Calculated properties

4H-CSi, point defect Ca_{Si}, 4H polytype, charge -1, spin 1/2, on the quasi-cubic site of Si, about Cs symmetry, nucleus: C with 4 Si at 1.87 to 1.90 Å, 2.73 Å from the atom with the most spin, mean of 2 alike
functional: HSE06
isotropic ¹³C hyperfine coupling constant: 16.5 MHz
¹³C anisotropic hyperfine parameter b (A∥ = a + 2b): 6.35 MHz
site spin magnetisation (Voronoi-cell integration): 0.055 electrons
s-projected spin magnetization within the atom's PAW sphere: 0.004 electrons
N_p↑ − N_p↓ in the atom's PAW sphere: 0.033 electrons

C (Fd-3m), Sc on C's site, charge 0, spin 1/2, about Cs symmetry, nucleus: C with 4 C at 1.52 to 1.55 Å, 2.25 Å from the atom with the most spin, mean of 2 alike
functional: r²SCAN on HSE06 geometries
remark: in a test radical the isotropic part was over 25% off the all-electron value
isotropic ¹³C hyperfine coupling constant: 22.6 MHz
¹³C anisotropic hyperfine parameter b (A∥ = a + 2b): 2.89 MHz